Simulation summary

At the level of a mean-field microkinetic model on optB88-vdW//rev-vdW-DF2 (worse than guessing on published processes), Ir-on-Ir(100) thermal ALD with a CpIr(ethylene)2 half-cycle followed by the H₂O half-cycle (doses: 10 Pa for 2 s then 100 Pa for 10 s, with 5 s purges) (remark: this model missed its lab check; the model has no sink for the precursor's carbon, so any that stays limits growth; self-limited growth) shows a net Ir deposition per ALD cycle at 300 °C of 2.0 atoms/nm² and a net Ir deposition per ALD cycle at 400 °C of 1.7 atoms/nm².